First-principles data

Q: What does r2SCAN molecular dynamics give for one impact of a neutral 35 eV Ar atom on monoclinic HfO2(-111) after fluorination to a coverage of 18.3 F/nm² (0° incidence, targeted 0.1 Å from the highest atom, which is F, passing 0.08 Å from F 1.8 Å over the top and 0.69 Å from Hf level with the top, 0 K slab) (remark: the total energy wasn't well conserved; one trajectory, not a mean)?
A: The final kinetic energy E_k of the atoms left behind after a 532 fs simulation is 4.52 eV, the increase in potential energy at the end of the 532 fs run is 12.66 eV and the cumulative energy removed by heat-bath damping at the end of the run (t = 532 fs) is 13.97 eV.

Task: estimate the r2SCAN molecular dynamics result for one impact of a neutral 15 eV Ar atom on W(110) loaded with 14.2 F per nm², starting from the bare surface (incident along the normal, on a line that passes 1.68 Å from F 1.6 Å above the top and 1.37 Å from F 1.3 Å above the top, slab at 0 K) (remark: one trajectory, not a mean).
Answer: final kinetic energy E_k of the atoms left behind after a 299 fs simulation 4.04 eV, increase in potential energy at the end of the 299 fs run 3.94 eV and cumulative energy removed by heat-bath damping at the end of the run (t = 299 fs) 2.16 eV

Task: estimate the r2SCAN molecular dynamics result for one impact of a neutral 50 eV Ar atom on clean Si(100)-p(2×2) with buckled dimers (incident at 55° from the normal, on a line that passes 0.80 Å from Si at the top and 1.31 Å from Si 1.4 Å below the top, slab at 0 K) (remark: one trajectory, not a mean).
Answer: final kinetic energy E_k of the atoms left behind after a 529 fs simulation 3.49 eV, increase in potential energy at the end of the 529 fs run 9.72 eV and cumulative energy removed by heat-bath damping at the end of the run (t = 529 fs) 15.06 eV

Task: estimate the r2SCAN molecular dynamics result for one impact of a neutral 25 eV Ar atom on bare α-quartz SiO2(0001), closed by siloxane bridges (incident along the normal, on a line that passes 1.66 Å from O at the top and 1.59 Å from O 0.2 Å below the top, slab at 0 K) (remark: one trajectory, not a mean).
Answer: final kinetic energy E_k of the atoms left behind after a 534 fs simulation 2.56 eV, increase in potential energy at the end of the 534 fs run 4.93 eV and cumulative energy removed by heat-bath damping at the end of the run (t = 534 fs) 17.86 eV

Task: estimate the r2SCAN molecular dynamics result for one impact of a neutral 50 eV Ar atom on β-Si3N4(0001), bare and reconstructed (incident at 75° from the normal, on a line that passes 0.98 Å from N at the top and 1.38 Å from Si 0.6 Å below the top, slab at 0 K) (remark: one trajectory, not a mean).
Answer: final kinetic energy E_k of the atoms left behind after a 203 fs simulation 3.87 eV, increase in potential energy at the end of the 203 fs run 4.31 eV and cumulative energy removed by heat-bath damping at the end of the run (t = 203 fs) 4.24 eV

Q: What does r2SCAN molecular dynamics give for one impact of a neutral 5 eV H atom on Si0.5Ge0.5(100)-(2×1):Cl surface with one Cl bonded to each dimer atom (straight down the normal, aimed 0.53 Å off the Cl atom sitting 2.0 Å above the top and 1.22 Å off the Ge atom at the top, slab at 0 K) (remark: one trajectory, not a mean)?
A: The final kinetic energy E_k of the atoms left behind after a 87 fs simulation is 0.05 eV, the increase in potential energy at the end of the 87 fs run is 0.09 eV and the cumulative energy removed by heat-bath damping at the end of the run (t = 87 fs) is 0.00 eV.

Task: estimate the r2SCAN molecular dynamics result for one impact of a neutral 35 eV Ar atom on Mo(110) + 0.5 ML O (3-fold hollow, 2×1) (0° incidence, targeted 0.1 Å from the highest atom, which is O, passing 0.10 Å from O 1.1 Å over the top and 1.65 Å from Mo level with the top, 0 K slab) (remark: one trajectory, not a mean).
Answer: final kinetic energy E_k of the atoms left behind after a 351 fs simulation 7.85 eV, increase in potential energy at the end of the 351 fs run 15.02 eV and cumulative energy removed by heat-bath damping at the end of the run (t = 351 fs) 9.73 eV

Task: estimate the r2SCAN molecular dynamics result for one impact of a neutral 25 eV Ar atom on adsorbate-free α-Al2O3(0001) (incident along the normal, aimed at a point 0.1 Å from the highest Al atom, on a line that passes 0.10 Å from Al at the top and 1.61 Å from O 0.1 Å below the top, slab at 0 K) (remark: one trajectory, not a mean).
Answer: final kinetic energy E_k of the atoms left behind after a 232 fs simulation 5.94 eV, increase in potential energy at the end of the 232 fs run 4.95 eV and cumulative energy removed by heat-bath damping at the end of the run (t = 232 fs) 12.45 eV